Relaxed structures from a DFT study of CC(CF3)O adsorbed on Ir(100)

They can include metastable forms and reference structures, such as a clean host or a free molecule. Learned potentials proposed many of the starting structures, and made any amorphous part.

A slab (C3F3Ir80O), relaxed in rev-vdW-DF2 with the first 48 atoms held:
87
Lattice="10.9144 0 0 0 10.9144 0 0 0 25" pbc="T T F"
Ir 0 0 6
Ir 2.729 0 6
Ir 5.457 0 6
Ir 8.186 0 6
Ir 0 2.729 6
Ir 2.729 2.729 6
Ir 5.457 2.729 6
Ir 8.186 2.729 6
Ir 0 5.457 6
Ir 2.729 5.457 6
Ir 5.457 5.457 6
Ir 8.186 5.457 6
Ir 0 8.186 6
Ir 2.729 8.186 6
Ir 5.457 8.186 6
Ir 8.186 8.186 6
Ir 1.364 1.364 7.929
Ir 4.093 1.364 7.929
Ir 6.822 1.364 7.929
Ir 9.55 1.364 7.929
Ir 1.364 4.093 7.929
Ir 4.093 4.093 7.929
Ir 6.822 4.093 7.929
Ir 9.55 4.093 7.929
Ir 1.364 6.822 7.929
Ir 4.093 6.822 7.929
Ir 6.822 6.822 7.929
Ir 9.55 6.822 7.929
Ir 1.364 9.55 7.929
Ir 4.093 9.55 7.929
Ir 6.822 9.55 7.929
Ir 9.55 9.55 7.929
Ir 0 0 9.859
Ir 2.729 0 9.859
Ir 5.457 0 9.859
Ir 8.186 0 9.859
Ir 0 2.729 9.859
Ir 2.729 2.729 9.859
Ir 5.457 2.729 9.859
Ir 8.186 2.729 9.859
Ir 0 5.457 9.859
Ir 2.729 5.457 9.859
Ir 5.457 5.457 9.859
Ir 8.186 5.457 9.859
Ir 0 8.186 9.859
Ir 2.729 8.186 9.859
Ir 5.457 8.186 9.859
Ir 8.186 8.186 9.859
Ir 9.555 1.346 11.821
Ir 1.369 1.361 11.819
Ir 4.107 1.379 11.846
Ir 6.818 1.376 11.797
Ir 1.351 4.095 11.81
Ir 4.09 4.097 11.815
Ir 6.81 4.099 11.829
Ir 9.534 4.075 11.836
Ir 1.361 6.825 11.809
Ir 4.088 6.837 11.806
Ir 6.824 6.828 11.819
Ir 9.551 6.817 11.813
Ir 6.829 9.548 11.811
Ir 9.573 9.53 11.791
Ir 1.377 9.555 11.816
Ir 4.1 9.564 11.818
Ir 2.747 0.001 13.643
Ir 2.688 2.742 13.636
Ir 10.913 2.725 13.642
Ir 2.716 5.471 13.633
Ir 5.439 5.503 13.625
Ir 8.182 5.455 13.64
Ir 10.91 5.457 13.637
Ir 0.008 8.181 13.635
Ir 2.734 8.193 13.636
Ir 5.457 8.206 13.636
Ir 8.199 8.178 13.634
Ir 0.014 10.898 13.634
Ir 8.165 2.719 13.719
Ir 5.334 2.826 13.739
Ir 8.244 10.864 13.709
Ir 5.517 0.069 13.75
C 7.002 0.94 14.828
C 7.076 2.162 15.618
O 5.95 2.881 15.688
F 9.091 1.555 16.756
C 7.947 2.261 16.876
F 8.264 3.543 17.146
F 7.266 1.769 17.936

A slab (C3F3Ir80O), relaxed in rev-vdW-DF2 with the first 48 atoms held:
87
Lattice="10.9144 0 0 0 10.9144 0 0 0 25" pbc="T T F"
Ir 0 0 6
Ir 2.729 0 6
Ir 5.457 0 6
Ir 8.186 0 6
Ir 0 2.729 6
Ir 2.729 2.729 6
Ir 5.457 2.729 6
Ir 8.186 2.729 6
Ir 0 5.457 6
Ir 2.729 5.457 6
Ir 5.457 5.457 6
Ir 8.186 5.457 6
Ir 0 8.186 6
Ir 2.729 8.186 6
Ir 5.457 8.186 6
Ir 8.186 8.186 6
Ir 1.364 1.364 7.929
Ir 4.093 1.364 7.929
Ir 6.822 1.364 7.929
Ir 9.55 1.364 7.929
Ir 1.364 4.093 7.929
Ir 4.093 4.093 7.929
Ir 6.822 4.093 7.929
Ir 9.55 4.093 7.929
Ir 1.364 6.822 7.929
Ir 4.093 6.822 7.929
Ir 6.822 6.822 7.929
Ir 9.55 6.822 7.929
Ir 1.364 9.55 7.929
Ir 4.093 9.55 7.929
Ir 6.822 9.55 7.929
Ir 9.55 9.55 7.929
Ir 0 0 9.859
Ir 2.729 0 9.859
Ir 5.457 0 9.859
Ir 8.186 0 9.859
Ir 0 2.729 9.859
Ir 2.729 2.729 9.859
Ir 5.457 2.729 9.859
Ir 8.186 2.729 9.859
Ir 0 5.457 9.859
Ir 2.729 5.457 9.859
Ir 5.457 5.457 9.859
Ir 8.186 5.457 9.859
Ir 0 8.186 9.859
Ir 2.729 8.186 9.859
Ir 5.457 8.186 9.859
Ir 8.186 8.186 9.859
Ir 1.363 1.362 11.823
Ir 4.085 1.372 11.814
Ir 6.818 1.367 11.816
Ir 9.55 1.365 11.821
Ir 1.364 4.093 11.813
Ir 4.095 4.095 11.823
Ir 6.821 4.093 11.826
Ir 9.547 4.09 11.823
Ir 1.367 6.824 11.823
Ir 4.093 6.822 11.821
Ir 6.823 6.819 11.817
Ir 9.557 6.815 11.813
Ir 6.825 9.547 11.765
Ir 9.553 9.549 11.817
Ir 1.365 9.55 11.826
Ir 4.09 9.554 11.816
Ir 2.732 0.004 13.637
Ir 10.91 0.001 13.639
Ir 0.001 2.729 13.64
Ir 2.727 2.73 13.64
Ir 5.454 2.725 13.637
Ir 8.186 2.725 13.639
Ir 0.001 5.456 13.64
Ir 2.728 5.456 13.64
Ir 5.456 5.462 13.639
Ir 8.189 5.46 13.636
Ir 2.733 8.186 13.639
Ir 10.912 8.183 13.636
Ir 5.474 8.201 13.69
Ir 8.173 8.199 13.676
Ir 5.476 10.896 13.678
Ir 8.171 10.898 13.69
C 6.801 9.57 14.72
C 6.94 9.429 16.198
O 7.724 8.651 16.708
F 6.293 0.72 16.881
F 4.73 10.094 16.865
C 6.045 10.32 17.114
F 6.278 10.07 18.405

A slab (C3F3Ir80O), relaxed in rev-vdW-DF2 with the first 48 atoms held:
87
Lattice="10.9144 0 0 0 10.9144 0 0 0 25" pbc="T T F"
Ir 0 0 6
Ir 2.729 0 6
Ir 5.457 0 6
Ir 8.186 0 6
Ir 0 2.729 6
Ir 2.729 2.729 6
Ir 5.457 2.729 6
Ir 8.186 2.729 6
Ir 0 5.457 6
Ir 2.729 5.457 6
Ir 5.457 5.457 6
Ir 8.186 5.457 6
Ir 0 8.186 6
Ir 2.729 8.186 6
Ir 5.457 8.186 6
Ir 8.186 8.186 6
Ir 1.364 1.364 7.929
Ir 4.093 1.364 7.929
Ir 6.822 1.364 7.929
Ir 9.55 1.364 7.929
Ir 1.364 4.093 7.929
Ir 4.093 4.093 7.929
Ir 6.822 4.093 7.929
Ir 9.55 4.093 7.929
Ir 1.364 6.822 7.929
Ir 4.093 6.822 7.929
Ir 6.822 6.822 7.929
Ir 9.55 6.822 7.929
Ir 1.364 9.55 7.929
Ir 4.093 9.55 7.929
Ir 6.822 9.55 7.929
Ir 9.55 9.55 7.929
Ir 0 0 9.859
Ir 2.729 0 9.859
Ir 5.457 0 9.859
Ir 8.186 0 9.859
Ir 0 2.729 9.859
Ir 2.729 2.729 9.859
Ir 5.457 2.729 9.859
Ir 8.186 2.729 9.859
Ir 0 5.457 9.859
Ir 2.729 5.457 9.859
Ir 5.457 5.457 9.859
Ir 8.186 5.457 9.859
Ir 0 8.186 9.859
Ir 2.729 8.186 9.859
Ir 5.457 8.186 9.859
Ir 8.186 8.186 9.859
Ir 1.365 1.363 11.823
Ir 4.092 1.37 11.821
Ir 6.81 1.376 11.777
Ir 9.553 1.355 11.813
Ir 1.36 4.091 11.818
Ir 4.094 4.092 11.818
Ir 6.817 4.095 11.821
Ir 9.547 4.09 11.819
Ir 1.363 6.823 11.811
Ir 4.094 6.826 11.818
Ir 6.823 6.82 11.824
Ir 9.549 6.821 11.819
Ir 6.83 9.547 11.813
Ir 9.56 9.54 11.812
Ir 1.365 9.551 11.819
Ir 4.096 9.553 11.818
Ir 2.716 2.732 13.631
Ir 10.907 2.729 13.633
Ir -0.001 5.458 13.639
Ir 2.724 5.462 13.639
Ir 5.454 5.47 13.631
Ir 8.188 5.451 13.638
Ir 0.004 8.182 13.638
Ir 2.728 8.187 13.639
Ir 5.457 8.193 13.633
Ir 8.191 8.185 13.639
Ir 0.001 10.909 13.639
Ir 2.735 10.912 13.638
Ir 5.469 0.004 13.687
Ir 8.183 2.717 13.687
Ir 8.186 10.913 13.693
Ir 5.418 2.763 13.762
C 6.902 1.286 14.675
C 6.503 1.733 15.988
O 5.607 2.622 16.016
F 8.397 0.996 17.211
C 7.063 1.171 17.303
F 6.495 10.881 17.547
F 6.803 1.986 18.334

A slab (C3F3Ir80O), relaxed in rev-vdW-DF2 with the first 48 atoms held:
87
Lattice="10.9144 0 0 0 10.9144 0 0 0 25" pbc="T T F"
Ir 0 0 6
Ir 2.729 0 6
Ir 5.457 0 6
Ir 8.186 0 6
Ir 0 2.729 6
Ir 2.729 2.729 6
Ir 5.457 2.729 6
Ir 8.186 2.729 6
Ir 0 5.457 6
Ir 2.729 5.457 6
Ir 5.457 5.457 6
Ir 8.186 5.457 6
Ir 0 8.186 6
Ir 2.729 8.186 6
Ir 5.457 8.186 6
Ir 8.186 8.186 6
Ir 1.364 1.364 7.929
Ir 4.093 1.364 7.929
Ir 6.822 1.364 7.929
Ir 9.55 1.364 7.929
Ir 1.364 4.093 7.929
Ir 4.093 4.093 7.929
Ir 6.822 4.093 7.929
Ir 9.55 4.093 7.929
Ir 1.364 6.822 7.929
Ir 4.093 6.822 7.929
Ir 6.822 6.822 7.929
Ir 9.55 6.822 7.929
Ir 1.364 9.55 7.929
Ir 4.093 9.55 7.929
Ir 6.822 9.55 7.929
Ir 9.55 9.55 7.929
Ir 0 0 9.859
Ir 2.729 0 9.859
Ir 5.457 0 9.859
Ir 8.186 0 9.859
Ir 0 2.729 9.859
Ir 2.729 2.729 9.859
Ir 5.457 2.729 9.859
Ir 8.186 2.729 9.859
Ir 0 5.457 9.859
Ir 2.729 5.457 9.859
Ir 5.457 5.457 9.859
Ir 8.186 5.457 9.859
Ir 0 8.186 9.859
Ir 2.729 8.186 9.859
Ir 5.457 8.186 9.859
Ir 8.186 8.186 9.859
Ir 1.367 1.362 11.823
Ir 4.093 1.365 11.826
Ir 6.819 1.367 11.823
Ir 9.55 1.364 11.813
Ir 1.357 4.085 11.814
Ir 4.09 4.09 11.816
Ir 6.821 4.093 11.821
Ir 9.548 4.095 11.823
Ir 1.361 6.818 11.816
Ir 4.096 6.825 11.765
Ir 6.824 6.823 11.817
Ir 9.55 6.821 11.826
Ir 1.364 9.55 11.821
Ir 9.553 9.547 11.823
Ir 4.094 9.553 11.817
Ir 6.829 9.557 11.813
Ir -0.001 0.001 13.64
Ir 8.187 0.001 13.64
Ir 2.725 2.732 13.637
Ir 5.457 2.733 13.639
Ir 8.187 2.728 13.64
Ir 10.913 2.727 13.64
Ir 0.004 5.454 13.637
Ir 8.182 5.456 13.639
Ir 0.004 8.186 13.639
Ir 8.183 8.189 13.636
Ir 2.728 10.91 13.639
Ir 5.46 10.912 13.636
Ir 2.747 5.476 13.678
Ir 5.442 5.474 13.69
Ir 2.746 8.171 13.69
Ir 5.445 8.173 13.676
C 4.073 6.801 14.72
C 4.213 6.941 16.198
O 4.998 7.716 16.709
F 3.531 4.738 16.864
F 1.999 6.309 16.875
C 3.311 6.054 17.111
F 3.558 6.286 18.403

A slab (C3F3Ir80O), relaxed in rev-vdW-DF2 with the first 48 atoms held:
87
Lattice="10.9144 0 0 0 10.9144 0 0 0 25" pbc="T T F"
Ir 0 0 6
Ir 2.729 0 6
Ir 5.457 0 6
Ir 8.186 0 6
Ir 0 2.729 6
Ir 2.729 2.729 6
Ir 5.457 2.729 6
Ir 8.186 2.729 6
Ir 0 5.457 6
Ir 2.729 5.457 6
Ir 5.457 5.457 6
Ir 8.186 5.457 6
Ir 0 8.186 6
Ir 2.729 8.186 6
Ir 5.457 8.186 6
Ir 8.186 8.186 6
Ir 1.364 1.364 7.929
Ir 4.093 1.364 7.929
Ir 6.822 1.364 7.929
Ir 9.55 1.364 7.929
Ir 1.364 4.093 7.929
Ir 4.093 4.093 7.929
Ir 6.822 4.093 7.929
Ir 9.55 4.093 7.929
Ir 1.364 6.822 7.929
Ir 4.093 6.822 7.929
Ir 6.822 6.822 7.929
Ir 9.55 6.822 7.929
Ir 1.364 9.55 7.929
Ir 4.093 9.55 7.929
Ir 6.822 9.55 7.929
Ir 9.55 9.55 7.929
Ir 0 0 9.859
Ir 2.729 0 9.859
Ir 5.457 0 9.859
Ir 8.186 0 9.859
Ir 0 2.729 9.859
Ir 2.729 2.729 9.859
Ir 5.457 2.729 9.859
Ir 8.186 2.729 9.859
Ir 0 5.457 9.859
Ir 2.729 5.457 9.859
Ir 5.457 5.457 9.859
Ir 8.186 5.457 9.859
Ir 0 8.186 9.859
Ir 2.729 8.186 9.859
Ir 5.457 8.186 9.859
Ir 8.186 8.186 9.859
Ir 1.367 1.365 11.815
Ir 4.096 1.366 11.814
Ir 6.815 1.359 11.822
Ir 9.543 1.376 11.825
Ir 1.368 4.088 11.814
Ir 4.097 4.082 11.818
Ir 6.824 4.092 11.841
Ir 9.55 4.092 11.828
Ir 1.361 6.824 11.803
Ir 4.096 6.819 11.801
Ir 6.84 6.81 11.832
Ir 9.538 6.803 11.835
Ir 1.365 9.555 11.81
Ir 4.087 9.557 11.804
Ir 6.82 9.553 11.807
Ir 9.557 9.551 11.803
Ir 0.022 2.733 13.64
Ir 2.735 2.726 13.637
Ir 0.03 5.465 13.636
Ir 2.724 5.467 13.631
Ir 5.417 5.5 13.633
Ir 0.004 8.191 13.631
Ir 2.73 8.186 13.629
Ir 5.452 8.191 13.628
Ir 8.188 8.215 13.637
Ir 0.005 10.91 13.637
Ir 2.726 10.91 13.636
Ir 5.447 10.888 13.635
Ir 8.192 10.892 13.634
Ir 8.197 5.532 13.734
Ir 5.385 2.729 13.777
Ir 8.289 2.68 13.784
C 6.737 3.02 15.029
C 7.838 3.612 15.729
O 8.042 4.937 15.673
F 8.159 1.634 17.017
C 8.406 2.961 16.993
F 9.739 3.148 17.078
F 7.839 3.511 18.089
